DFT-r2SCAN run on SrW4Ge (No. 11) finished: calculated density = 11.88 g cm⁻³, energy relative to the most stable decomposition products = 93 meV/atom, atomization energy per atom = 6.40 eV/atom, density of states at the Fermi energy = 0.40 per eV per atom